Computed values

Compound, Case, Theory, Remark, Result
nickel substituting for copper at the coincidence interface between Al-terminated θ-CuAl2(001) and O-terminated α-quartz SiO2(0001), "substitution at the most open Cu site, coverage one solute per 1.08 nm², 3 and 5 surface cells matched, relative rotation 15°, SiO2 strained 3.5% and -0.4%", r2SCAN, "not checked against measurements; an idealized interface, with no sites tried inside the SiO2; the partner has distorted", segregation energy from substitutional solution in the CuAl2 bulk (negative when the solute is bound) 0.06 eV
Mn substituting for Al at the coincidence interface of Al-terminated θ-CuAl2(001) with two sheets of graphene, "one solute per 1.08 nm² of interface, 3:20 surface-cell match, rotation angle 15°, graphene under 3.5% and -0.4% in-plane strain", r²SCAN+rVV10, "not checked against measurements; an idealized interface, with no sites tried inside the graphene", "minimum segregation energy over all sites, relative to a substitutional site in bulk CuAl2 (negative if bound) 0.04 eV"
Zr substituting for Cu at the (101)[010] symmetric tilt grain boundary in θ-CuAl2, "substituting for Cu 1.4 Å from the boundary plane, one solute atom per 0.92 nm²", r2SCAN, "not checked against measurements; a lower structure of the clean boundary exists; a lower, rearranged form isn't counted; may depend strongly on the coverage", segregation energy from substitutional solution in the CuAl2 bulk (negative when the solute is bound) -1.22 eV
"θ-CuAl2(001)/WC-type TaN(0001) coincidence interface with Al and Ta terminations respectively, W on an Al site", "solute occupying an Al site 1.1 Å from the interface plane, one per 1.08 nm², surface cells matched 3:15, rotated by 15°, TaN strained 0.1% and -3.7%", r2SCAN, "not checked against measurements; an idealized interface, with no sites tried inside the TaN", segregation energy from substitutional solution in the CuAl2 bulk (negative when the solute is bound) -0.62 eV